A C atom (in C4H12N, which has no bond to the surface; bonded to 3 H and C; one of 3 alike) of reacted tBuNH2 (turned into C4H12N (with H from the slab, with no bond to the surface)) on amorphous SiO2 with 4.1 OH per nm² (coverage 0.69 per nm²) was studied in HSE06 ΔSCF on r2SCAN+rVV10 geometries (remark: its lab check passed, but had no case like this; one small patch, and a learned potential made the glass; the surface is metastable, as it has a lower form; other products may be lower), where its C 1s core ionization energy (relative to the vacuum level of the surface with no adsorbate, calibrated using one experimental peak) equals 290.78 eV.